Simulation summary

rev-vdW-DF2//r²SCAN+rVV10 predicts that the etch step *HfF + HF(g) → *HfF-F + H (on 1 O) (HF splitting its H-F bond; once the site has reacted with 1 HF) on clean (1̄11) facet of m-HfO₂ (in-plane supercell area: 1.31 nm2) (remark: not checked against measurements; a higher saddle may lie on the way; the saddle covers only a later part of the step; the saddle covers only part of the step) has a barrier height for the reverse reaction of 0.05 eV.